La2CoAg (space group No. 11) / r²SCAN / bulk modulus: 43 GPa
alpha-vanadium pentoxide (space group No. 59) / r2SCAN+rVV10 / bulk modulus: 79 GPa; vs expt.: bulk modulus 50 GPa